First-principles data

Compound & Case & Functional & Remark & Isotropic component of the aluminum-27 hyperfine interaction [MHz] & Axial part b of the aluminum-27 hyperfine interaction (A∥ = A$_{iso}$ + 2b) [MHz] \\
\hline
sapphire (aluminum(III) oxide) & Mg-on-Al substitution neighboring a C-on-O substitution ($\mathrm{Mg_{Al}}$–$\mathrm{C_{O}}$), charge 0, spin 1/2, about C1 symmetry, nucleus: Al with 5 O at 1.79 to 2.06 Å and 1 C at 2.00 Å, 2.0 Å from the atom with the most spin & HSE06 hybrid DFT & the isotropic part lacks core polarization & 14.9 & 5.55 \\
aluminium nitride & Se-on-N substitution ($\mathrm{Se_{N}}$), charge 0, spin 1/2, about Cs symmetry, nucleus: Al with 3 N at 1.88 to 1.89 Å, 1 Se at 2.36 Å and 2 Al at 2.62 to 2.64 Å, with the most spin & r2SCAN on HSE06 geometries & the isotropic part lacks core polarization & 262 & 29.7 \\